Simulation summary

When YBiO2I2 [#99] is calculated with MACE-MPA-0+D3(BJ) (machine-learned potential), the ΔEf is -2.16 eV/atom.